According to r²SCAN, CaAl9TiO15(BO3) (P63/m) has a formation energy from the elements of -3.3 eV/atom.

At the HSE level, Cu2CdIn2Se5 (Cm, monoclinic) shows a formation energy from the elements of -0.6 eV/atom.

According to HSE06+D3, GaSbSe3 (Pnma, orthorhombic) has a formation energy from the elements of -0.5 eV/atom.

At the r²SCAN level, Hf2AuAl3 (R-3m) shows a formation energy from the elements of -0.6 eV/atom.

At the r²SCAN level, CaZnGe (P63/mmc) shows a formation energy from the elements of -0.6 eV/atom.

According to r2SCAN+rVV10, Ni3GeS (Pmc21) has a formation energy from the elements of -0.3 eV/atom.

According to r²SCAN, Sc3RhZn2 (Cmmm, orthorhombic) has a formation energy from the elements of -0.6 eV/atom.

According to r²SCAN, Ni2FeSbO6 (R3, rhombohedral) has a formation energy from the elements of -1.4 eV/atom.

At the r²SCAN level, LaFe2Al10 (Cmcm, orthorhombic) shows a formation energy from the elements of -0.3 eV/atom.

At the r²SCAN level, ScCu2 (P6/mmm, hexagonal) shows a formation energy from the elements of -0.2 eV/atom.

According to r²SCAN, MnRhGe4 (I4/mcm, tetragonal) has a formation energy from the elements of -0.1 eV/atom.

At the r2SCANh level, AgCdAlTe3 (Cc, monoclinic) shows a formation energy from the elements of -0.5 eV/atom.